SrZnGe₂O₆ (space group R3̄, No. 148) / WC / volume: 13 Å³/atom
Ti₂ZrSnS₈ (space group P2/m, No. 10) / r2SCAN+rVV10 / hole mass (harmonic mean over directions): 0.688 m_e